Simulation summary

According to GGA-PBEsol, B$_2$PSb [R3m, No. 160] (under uniaxial strain of +0.5% in the [0001] direction) (remark: without LO-TO splitting) has a highest-frequency Γ mode without LO–TO splitting of 772 cm^-1. At the GGA-PBEsol level, ordered In$_{0.5}$Al$_{0.5}$Sb [R3m, No. 160] (under uniaxial strain of +1.6% in the [11-20] direction) shows a strain energy E$_s$ of 1.625 meV/atom and a uniaxial stress σ (positive in tension) of 1.016 GPa. According to OFR2, Zr$_3$SeS$_2$ [R32, No. 155] has a mixing energy relative to ZrS and ZrSe in the P-6m2 structure of 19.29 meV/atom. According to r²SCAN, Ba$_2$SeH$_2$ [Fmmm, No. 69] has an ε$_s$ of 12.9. At the r²SCAN level, stannite SnHgCu$_2$Se$_4$ (under uniaxial strain of +1.5% in the [110] direction) shows a strain energy E$_s$ of 1.033 meV/atom and a uniaxial stress σ (positive in tension) of 0.905 GPa. According to r2SCAN+rVV10, MoNa$_2$Br$_6$ [R-3, No. 148] (under uniaxial strain of -4.5% in the [11-20] direction, other dimensions fixed) has a density of electronic states g(E) within roughly 0.2 eV on either side of the Fermi level of 0.392 states/eV per atom, a near-E$_F$ spin polarization of 100 %, a largest atomic spin magnetic moment of 1.680 μ_B, a strain energy E$_s$ of 6.583 meV/atom and a uniaxial stress σ (positive in tension) of -1.677 GPa. According to r²SCAN, Al$_2$GaLuO$_6$ [R3m, No. 160] has an enthalpy of formation of -2.97 eV per atom. At the HSEsol level, NbSe2 [R-3m] shows a density of electronic states g(E) within roughly 0.4 eV on either side of the Fermi level of 0.458 states/eV per atom. According to r²SCAN, GaInSc$_2$N$_4$ [Amm2, No. 38] (under uniaxial strain of -3.6% in the [100] direction, other dimensions fixed) has a mean NN distance of 2.017 Å, a shortest N–X distance (X in the first shell) of 1.973 Å and a longest N bond length in the first coordination shell of 2.149 Å. At the vdW-DF3-opt2 level, ZrSeS$_4$ [P2/m, No. 10] shows a calculated direct band gap of 0.958 eV. At the r2SCAN+rVV10 level, AgCr2BiBr8 [I422] (remark: not the ground state) shows a conduction-band effective mass of 1.03 m_0. At the HSE level, HgCa$_2$Si [Fm-3m, No. 225] shows an enthalpy of formation of -0.46 eV per atom.